First-principles data

| crystal | symmetry | theory | remark | magnetic moment [μB/atom] | lab value |
|---|---|---|---|---|---|
| Ba7O6 | R-3 | r2SCAN+rVV10 | - | 0.08 | - |
| CaZrN2 | R-3m | r2SCAN meta-GGA | - | 0.00 | - |
| wurtzite ZnO | P63mc | HSE06 hybrid DFT | - | 0.00 | ZnO (P63mc): saturation moment per atom 0.0045 μB (298 K, defect-induced, 480 nm sputtered oxygen-tuned film; thicker films diamagnetic, SQUID magnetometry) |
| KCu2ScB2S6 | P63/m | HSE06 hybrid DFT | - | 0.00 | - |
| Cu9Cd3SnSb3S13 | P1 | HSE06 hybrid DFT | - | 0.00 | - |
| CrSi2-type tantalum digermanide | - | r2SCAN meta-GGA | - | 0.00 | - |
| Cs5NiO2(O2)2 | P1 | r2SCAN+U | the magnetic order is undecided | 0.08 | - |
| Y5N3S2 | R-3m | r2SCAN meta-GGA | - | 0.00 | - |
| Au2Zn3 | P-3m1 | r2SCAN+rVV10 | - | 0.00 | - |
| CuMgN | P63/mmc | HSE06 hybrid DFT | - | 0.00 | - |
| SiS2F12 | R-3 | optB86b-vdW | - | 0.00 | - |
| Ru2InP | Pmmn | r2SCAN meta-GGA | - | 0.00 | - |
| SrBrCl | Pnma | r2SCAN meta-GGA | - | 0.00 | - |
| ordered Ta2.5Nb0.5Re2 | P4/mmm | r2SCAN meta-GGA | - | 0.00 | - |
| Hg4Sn23 | I-43m | r2SCAN+rVV10 | - | 0.00 | - |
| Li2Th2Si3 | Cmcm | r2SCAN meta-GGA | - | 0.00 | - |
| TiW2 | I4/mmm | r2SCAN meta-GGA | - | 0.00 | - |
| Zn4Sn3O10 | P-421m | r2SCAN meta-GGA | - | 0.00 | - |
| K3CuO2 | Ibam | r2SCAN+U | - | 0.00 | - |
| Nb15Si4N21 | P-6m2 | r2SCAN meta-GGA | the magnetic order is undecided | 0.02 | - |
| ZnNi4O8 | Imm2 | r2SCAN+U | - | 0.15 | - |
| MgAl5 | Cmcm | optB86b-vdW | - | 0.00 | - |
| Ca2Re8BeB7 | Cm | r2SCAN meta-GGA | - | 0.00 | - |
| Ti6SiC4 | Cmcm | r2SCAN meta-GGA | - | 0.00 | - |